Simulation summary

crystal & case & theory & remark & result \\
\hline
bare W(110) & surface W atom (bonded to 10 W, and to Si and Cl of the adsorbate; 0.1 Å above the adsorbate-free surface's top heavy atom) beside reacted SiH3Cl (split into SiH3 (on W) and Cl (on W)), coverage 0.88 per nm² & PBEsol ΔSCF on r2SCAN+rVV10 geometries & its lab check passed, but had no case like this; other products may be lower & W 4f7/2 core-level binding energy relative to E$_F$ (calibrated against one experimental peak) 31.24 eV; W 4f7/2 relative binding energy (substrate line set to zero) -0.15 eV \\
tungsten diselenide (WSe$_2$) & primary knock-on selenium atom, 2H polytype, 3 W bonds, 150-atom cell, 0 K, lattice relaxed with r2SCAN+rVV10, recoil direction [-1 0.24 0.76 0.03], 38° from a bond, straight path passing 1.0 Å from the Se atom 3.1 Å ahead, single trajectory, initial kinetic energy 27.1 eV & DFT (r2SCAN) & not checked against measurements & stored energy E$_{stored}$ of the displacement damage after structural relaxation 6.87 eV \\